We ran LAK on GeTiCSn in P3m1 (on the lattice of GeSiCSn) and found that its calculated band gap is 0.29 eV.
When PtAg₄ in Im-3m (on the lattice of PtHg4) is calculated with r²SCAN, the density of states within about 0.2 eV of the Fermi level is 0.270 states/eV per atom.
We ran TPSS on Sn2Ge3Si7 in Cm and found that its density of states within about 0.4 eV of the Fermi level is 0.166 states/eV per atom.
We ran PET-OMat-S (machine-learned potential) on HgAl2S4 in I-4 and found that its formation energy is -0.83 eV/atom.